DFT results

Ni2Sn3Sr12 (I4/mmm, no. 139) was studied in DFT (r2SCAN), where its cell volume per atom equals 37.2 Å³ per atom.